First-principles data

Crystal & Symmetry & Case & Functional & Remark & Substitution energy E_sub [eV] \\
\hline
pyrite-type MgTe2 & Pa-3 & I substituting for Te, 1 in 16 & SevenNet-l3i5 (machine-learned potential) & - & -0.13 \\
hexagonal cadmium sulfide & - & In atom occupying a Cd lattice site (In_Cd), substitution level 1/18 & GGA-PBEsol & - & 0.76 \\
Ca2Au2Pb & P4/mbm, #127 & Cd atom occupying a Pb lattice site (Cd_Pb), substitution level 1/6 & MACE-MPA-0 (machine-learned potential) & - & 0.08 \\
La3Al11 & C2/m, #12 & Ge atom occupying an Al lattice site (Ge_Al) (12-fold site), substitution level 1/22 & DFT-LDA & doubtful: it includes the strain energy of another functional's geometry & 0.18 \\
SnSi5C6 & P3m1, #156 & B atom occupying a C lattice site (B_C) (site 2 of 6), substitution level 1/24 & MACE-MPA-0+D3(BJ) (machine-learned potential) & - & 1.59 \\
HfSi5N8 & Pm & Ga substituting for Si (site 5 of 5), 1 in 15 & GGA-PBE & - & 3.42 \\
TaSiC2 & P3m1, #156 & Nb atom occupying a Ta lattice site (Nb_Ta) (site 1 of 2), substitution level 1/8 & RPBE & doubtful: it includes the strain energy of another functional's geometry & -0.01 \\
LiCrPBr & P3m1, #156 & Te atom occupying a Br lattice site (Te_Br), substitution level 1/9 & GGA-PBEsol & - & 1.38 \\
ScAl5N6 & R3, #146 & O atom occupying a N lattice site (O_N) (site 4 of 4), substitution level 1/12 & vdW-DF2 & doubtful: it includes the strain energy of another functional's geometry & -0.03 \\
YSc3B8 & P6/mmm, #191 & S atom occupying a B lattice site (S_B) (site 1 of 2), substitution level 1/16 & GGA-PBEsol & doubtful & 0.02 \\
Zr4Co7Ge6 & Im-3m, #229 & Ta atom occupying a Zr lattice site (Ta_Zr), substitution level 1/8 & rev-vdW-DF2 & doubtful: it includes the strain energy of another functional's geometry & 1.45 \\
GeSb2Se4 & R3m, #160 & As atom occupying a Se lattice site (As_Se) (next to 3 Sb), substitution level 1/16 & rev-vdW-DF2 & - & 0.49 \\
Ta3WMo3 & R3m, #160 & Ti atom occupying a Ta lattice site (Ti_Ta) (site 3 of 3), biaxial ε∥ = -2.25% on (0001), doping level 1/12 & rev-vdW-DF2 & doubtful: it includes the strain energy of another functional's geometry & -0.04 \\
Sn2Ge3Si7 & P3m1 & Sb substituting for Sn (next to 4 Si), 1 in 6 & PET-OMAD-S (machine-learned potential) & - & 0.33 \\
Hf4CoIr3Sb4 & P-43m & Sn substituting for Sb, 1 in 8 & PET-OMAD-S (machine-learned potential) & - & 0.26 \\
TiMoAl6 & P4/mmm, #123 & Zr atom occupying a Ti lattice site (Zr_Ti), biaxial ε∥ = -1.2% on (001), doping level 1/4 & PET-OMAD-S (machine-learned potential) & - & -0.06 \\
W3Mo4 & R3m, #160 & Cr atom occupying a W lattice site (Cr_W) (next to 4 Mo and 4 W), substitution level 1/12 & TPSS & doubtful: it includes the strain energy of another functional's geometry & 0.38 \\
SnGe4Si & P1, #1 & Bi atom occupying a Sn lattice site (Bi_Sn), substitution level 1/6 & GGA-PBE & doubtful: it includes the strain energy of another functional's geometry & 0.67 \\
Mg3Pt2Al & Fd-3m & Cu substituting for Pt, 1 in 8 & PET-OMat-S (machine-learned potential) & - & 1.85 \\
cesium calcium hydride & R-3m, #166 & Na atom occupying a Ca lattice site (Na_Ca), (111) biaxial strain ε∥ = -1% (ordered-cell indexing), 1 of 7 sublattice sites & DFT-LDA & - & 3.61 \\
ScInN2 & R-3m, #166 & Zr atom occupying an In lattice site (Zr_In), biaxial ε∥ = +1.6% in (0001) ({111} in cubic indices), 1/7 substitution & GGA-PBEsol & - & -3.47 \\
InAlS3 & R32, #155 & Hg atom occupying an Al lattice site (Hg_Al), substitution level 1/6 & SevenNet-0 (machine-learned potential) & - & 2.57 \\
barium orthostannate & Pbam, #55 & In atom occupying a Sn lattice site (In_Sn), substitution level 1/4 & GGA-PBE & - & 1.89 \\
SnGe7 & P3m1, #156 & Al atom occupying a Sn lattice site (Al_Sn), substitution level 1/4 & PET-OMat-S (machine-learned potential) & - & -0.10 \\
YAl2Ge2 & P-3m1, #164 & Si atom occupying a Ge lattice site (Si_Ge), substitution level 1/12 & r2SCAN meta-GGA & - & 0.16 \\
Sc3AlN4 & Cmmm, #65 & O atom occupying a N lattice site (O_N) (next to 1 Al and 5 Sc), substitution level 1/16 & GGA-PBEsol & - & -2.98 \\
ZrPtSi & Pnma & Cu substituting for Pt, 1 in 8 & GGA-PBE & - & 1.59 \\
antimony selenoiodide & Pnma, #62 & As atom occupying a Se lattice site (As_Se), substitution level 1/8 & DFT-LDA & doubtful: it includes the strain energy of another functional's geometry & 1.41 \\
R8 germanium & R-3, #148 & substitutional B dopant (B_Ge) (site 2 of 2), substitution level 1/32 & r2SCAN+SOC & doubtful: it includes the strain energy of another functional's geometry & 1.33 \\
FeSi-type ruthenium monosilicide & P213, #198 & Ge atom occupying a Si lattice site (Ge_Si), substitution level 1/16 & GGA-PBEsol & - & 0.87 \\
W3MoSe8 & Pmm2, #25 & S atom occupying a Se lattice site (S_Se) (site 3 of 4), substitution level 1/16 & GGA-PBE & doubtful: it includes the strain energy of another functional's geometry & -0.49 \\
Ba2ZnTeO6 & I4/mmm, #139 & Y atom occupying a Ba lattice site (Y_Ba), substitution level 1/6 & PET-OMat-S (machine-learned potential) & - & -0.86 \\